Computed values

* TiO$_2$ in the rutile structure with Dy on 2 of the Ti sites and 1 O site left vacant in 12 formula units, lowest-energy configuration found, relaxed to zero stress, space group P1, parent rutile axes with a ≤ b: PBEsol on r2SCAN+rVV10 geometries (remark: not checked against measurements; the rutile cell is partly reconstructed; the rutile cell can't hold a distortion that may lower it) mean Z*$_{aa}$(Dy) 4.17 e, average Dy Born charge Z* parallel to b 4.09 e, avg. Dy Born effective charge (BEC, cc component) 4.89 e, mean Z*$_{aa}$(Ti) 5.35 e, average Ti Born charge Z* parallel to b 5.41 e, avg. Ti Born effective charge (BEC, cc component) 6.20 e